First-principles data

| Compound | Symmetry | Method | Volume [Å³ per atom] |
|---|---|---|---|
| MgAl2SiN4 | P21 | r²SCAN | 10.5 |
| TiNaOF3 | P2_1/c | HSEsol | 12.7 |
| GeSe2 | P-3m1 | r²SCAN+rVV10 | 23.0 |
| InZnHgAgSeS3 | P1 | HSEsol | 23.6 |
| ScBa3Te5 | P6_3/mcm | r²SCAN+rVV10 | 34.2 |
| N3H12Pb3BiTe4F4 | R3m | optB86b-vdW | 17.2 |
| Re3CN | P6_3mc | r²SCAN | 10.9 |
| ZrTiO4 | Pca21 | HSE06 | 10.8 |